PbVO2(PO4) in P21/c; r²SCAN shifted to the HSE06 gap; refractive index at long wavelengths 2.10; electronic permittivity 4.40; refractive index at 589 nm 2.18; birefringence at long wavelengths 0.159; birefringence at 589 nm 0.184; Abbe number 18
Cs4BeH6 in Cm; r²SCAN+rVV10 shifted to the HSE06 gap; refractive index at long wavelengths 1.70; electronic permittivity 2.90; refractive index at 589 nm 1.75; birefringence at long wavelengths 0.014; birefringence at 589 nm 0.019; Abbe number 20
PtGeS in P213; r²SCAN shifted to the HSE06 gap; refractive index at long wavelengths 3.93; electronic permittivity 15.5; refractive index at 589 nm 5.46; onset of direct absorption at 1 per μm 1.92 eV; theoretical onset above band gap 0.40 eV; onset of direct absorption at 10 per μm 2.04 eV
AcTiTaO6 in C2; r²SCAN shifted to the HSE06 gap; refractive index at long wavelengths 2.04; electronic permittivity 4.18; refractive index at 589 nm 2.09; birefringence at long wavelengths 0.078; birefringence at 589 nm 0.085; Abbe number 34
BiInSe3 in Cmc21; r²SCAN+rVV10 shifted to the HSE06 gap; refractive index at long wavelengths 3.31; electronic permittivity 11.0; refractive index at 589 nm 4.20; birefringence at long wavelengths 0.121; birefringence at 589 nm 0.247; onset of direct absorption at 1 per μm 1.91 eV
C10H22Br2N2 in C2/c; r²SCAN+rVV10 shifted to the HSE06 gap; refractive index at long wavelengths 1.64; electronic permittivity 2.69; refractive index at 589 nm 1.66; birefringence at long wavelengths 0.033; birefringence at 589 nm 0.035; Abbe number 51
C4H6CuN8 in P21/c; r²SCAN+rVV10 shifted to the HSE06 gap; refractive index at long wavelengths 1.71; electronic permittivity 2.92; refractive index at 589 nm 1.74; birefringence at long wavelengths 0.453; birefringence at 589 nm 0.488; Abbe number 35
K4SrNp3O12 in Im-3m; r²SCAN shifted to the HSE06 gap; refractive index at long wavelengths 1.97; electronic permittivity 3.88; refractive index at 589 nm 2.03; Abbe number 23; onset of direct absorption at 1 per μm 4.29 eV; theoretical onset above band gap 0.67 eV
Rb3Dy3HfSe8 in R-3m; r²SCAN+rVV10 shifted to the HSE06 gap; refractive index at long wavelengths 2.33; electronic permittivity 5.41; refractive index at 589 nm 2.52; birefringence at long wavelengths 0.169; birefringence at 589 nm 0.258; onset of direct absorption at 1 per μm 2.70 eV
SrTaSbO6 in P-31c; r²SCAN shifted to the HSE06 gap; refractive index at long wavelengths 1.87; electronic permittivity 3.51; refractive index at 589 nm 1.91; birefringence at long wavelengths 0.100; birefringence at 589 nm 0.109; Abbe number 38
Tl2BiF5 in Immm; r²SCAN shifted to the HSE06 gap; refractive index at long wavelengths 1.80; electronic permittivity 3.24; refractive index at 589 nm 1.85; birefringence at long wavelengths 0.068; birefringence at 589 nm 0.079; Abbe number 25
Cs6CdS4 in P63mc; r²SCAN+rVV10 shifted to the HSE06 gap; refractive index at long wavelengths 1.97; electronic permittivity 3.87; refractive index at 589 nm 2.06; birefringence at long wavelengths 0.003; birefringence at 589 nm 0.006; Abbe number 12
Na2NpTeO7 in Ama2; r²SCAN shifted to the HSE06 gap; refractive index at long wavelengths 1.89; electronic permittivity 3.57; refractive index at 589 nm 1.94; birefringence at long wavelengths 0.021; birefringence at 589 nm 0.021; Abbe number 26
BaGa12O19 in P63mc; r²SCAN shifted to the HSE06 gap; refractive index at long wavelengths 1.90; electronic permittivity 3.62; refractive index at 589 nm 1.93; birefringence at long wavelengths 0.015; birefringence at 589 nm 0.014; Abbe number 44
Cs3PaTe8 in I-42m; r²SCAN+rVV10 shifted to the HSE06 gap; refractive index at long wavelengths 2.58; electronic permittivity 6.68; refractive index at 589 nm 2.91; birefringence at long wavelengths 0.459; birefringence at 589 nm 0.480; onset of direct absorption at 1 per μm 1.71 eV
RbHgCl2F in P21/m; r²SCAN+rVV10 shifted to the HSE06 gap; refractive index at long wavelengths 1.77; electronic permittivity 3.15; refractive index at 589 nm 1.81; birefringence at long wavelengths 0.113; birefringence at 589 nm 0.121; Abbe number 28
CsSi3As3 in Pbam; r²SCAN+rVV10 shifted to the HSE06 gap; refractive index at long wavelengths 2.83; electronic permittivity 8.01; refractive index at 589 nm 3.22; birefringence at long wavelengths 0.287; birefringence at 589 nm 0.421; onset of direct absorption at 1 per μm 1.94 eV
C11H14N4 in P-1; r²SCAN+rVV10 shifted to the HSE06 gap; refractive index at long wavelengths 1.76; electronic permittivity 3.08; refractive index at 589 nm 1.80; birefringence at long wavelengths 0.213; birefringence at 589 nm 0.241; Abbe number 26
Mg2FeAsO6 in R3; r²SCAN+U shifted to the HSE06 gap; refractive index at long wavelengths 1.97; electronic permittivity 3.89; refractive index at 589 nm 2.03; birefringence at long wavelengths 0.018; birefringence at 589 nm 0.019; Abbe number 22
BaCaTe4 in P4/nbm; r²SCAN+rVV10 shifted to the HSE06 gap; refractive index at long wavelengths 2.94; electronic permittivity 8.65; refractive index at 589 nm 3.80; birefringence at long wavelengths 0.691; birefringence at 589 nm 1.309; onset of direct absorption at 1 per μm 1.94 eV
SrMn2P2 in I4/mmm; r²SCAN shifted to the HSE06 gap; refractive index at long wavelengths 3.40; electronic permittivity 11.6; refractive index at 589 nm 3.64; birefringence at long wavelengths 0.061; birefringence at 589 nm 0.015; onset of direct absorption at 1 per μm 1.32 eV
Li3LuI6 in C2; r²SCAN+rVV10 shifted to the HSE06 gap; refractive index at long wavelengths 2.04; electronic permittivity 4.16; refractive index at 589 nm 2.10; birefringence at long wavelengths 0.013; birefringence at 589 nm 0.016; Abbe number 22
rubinite (Ca3Ti2Si3O12); r²SCAN+U shifted to the HSE06 gap; refractive index at long wavelengths 1.81; electronic permittivity 3.27; refractive index at 589 nm 1.83; Abbe number 44; onset of direct absorption at 1 per μm 3.86 eV; theoretical onset above band gap 0.73 eV
LiB2N2H11 in P21/c; r²SCAN+rVV10 shifted to the HSE06 gap; refractive index at long wavelengths 1.57; electronic permittivity 2.47; refractive index at 589 nm 1.59; birefringence at long wavelengths 0.036; birefringence at 589 nm 0.037; Abbe number 55
C10H22Cl2CuN2 in C2; r²SCAN+rVV10 shifted to the HSE06 gap; refractive index at long wavelengths 1.68; electronic permittivity 2.81; refractive index at 589 nm 1.71; birefringence at long wavelengths 0.087; birefringence at 589 nm 0.113; Abbe number 21
RbPuSe4 in P4/nbm; r²SCAN+rVV10 shifted to the HSE06 gap; refractive index at long wavelengths 2.59; electronic permittivity 6.70; refractive index at 589 nm 2.60; birefringence at long wavelengths 0.582; birefringence at 589 nm 0.513; onset of direct absorption at 1 per μm 1.83 eV
Rb2NaCoH6 in Fm-3m; r²SCAN shifted to the HSE06 gap; refractive index at long wavelengths 1.74; electronic permittivity 3.04; refractive index at 589 nm 1.78; Abbe number 31; onset of direct absorption at 1 per μm 5.41 eV; theoretical onset above band gap 1.56 eV
AgVP2S6 in P2/c; r²SCAN+rVV10 shifted to the HSE06 gap; refractive index at long wavelengths 2.66; electronic permittivity 7.07; refractive index at 589 nm 2.67; birefringence at long wavelengths 0.468; birefringence at 589 nm 0.456; onset of direct absorption at 1 per μm 1.65 eV
C26H22N4O6 in P-1; r²SCAN+rVV10 shifted to the HSE06 gap; refractive index at long wavelengths 1.83; electronic permittivity 3.36; refractive index at 589 nm 1.90; birefringence at long wavelengths 0.364; birefringence at 589 nm 0.429; onset of direct absorption at 1 per μm 2.69 eV
LiVCl4 in P-1; r²SCAN+U+rVV10 shifted to the HSE06 gap; refractive index at long wavelengths 1.89; electronic permittivity 3.59; refractive index at 589 nm 1.95; birefringence at long wavelengths 0.178; birefringence at 589 nm 0.229; onset of direct absorption at 1 per μm 2.80 eV
K4Er3TmTe8 in R-3m; r²SCAN+rVV10 shifted to the HSE06 gap; refractive index at long wavelengths 2.49; electronic permittivity 6.22; refractive index at 589 nm 2.77; birefringence at long wavelengths 0.167; birefringence at 589 nm 0.295; onset of direct absorption at 1 per μm 2.98 eV
Ba(BF4)F in Amm2; r²SCAN shifted to the HSE06 gap; refractive index at long wavelengths 1.45; electronic permittivity 2.11; refractive index at 589 nm 1.46; birefringence at long wavelengths 0.018; birefringence at 589 nm 0.019; Abbe number 110